Computed values

zincblende beryllium telluride, -0.75% axial strain in the [001] direction | MACE-MPA-0 (machine-learned potential) | elastic strain energy: 0.258 meV per atom | σ (uniaxial, tension positive): -0.469 GPa
KNaTiF6 [P312], +2% biaxial strain in the (10-10) plane | DFT (LDA) | elastic strain energy: 1.244 meV per atom | mean in-plane normal stress in the tension-positive convention: 0.677 GPa